a mean-field microkinetic model on rev-vdW-DF2 (worse than guessing on published processes) predicts that thermal ALD of Cu on Cu(111) from [Cu(Me-amd)]2, then CH3CH2I, then H2 (doses: 10 Pa for 2 s then 100 Pa for 10 s then 100 Pa for 10 s, with 5 s purges, Me-amd: N,N'-dimethylacetamidinate) (remark: this model missed its lab check; the precursor already loosens a ligand as it lands; the model has no sink for the precursor's carbon, so any that stays limits growth; self-limited growth) has a net Cu growth per cycle at 100 °C of 3.2 atoms/nm².